Calculated properties

crystal	system	functional	remark	net Co GPC at 400 °C [atoms/nm²]	net Si GPC at 400 °C [atoms/nm²]
thermal ALD, film: CoSi2, starting surface: CoSi2(110), mixed Co/Si termination, pulse sequence: Co(CO)3(NO), SiH4	doses: 10 Pa for 2 s then 100 Pa for 10 s, with 5 s purges	a mean-field microkinetic model on optB88-vdW//rev-vdW-DF2 (worse than guessing on published processes)	this model missed its lab check; the model has no sink for the precursor's carbon, so any that stays limits growth; saturation is unsure, as dense layers rebuild the surface; no growth of CoSi2, with solid Si3N4 favoured; that may be false, as this functional puts deposition too far uphill; not yet steady	0.024	0.047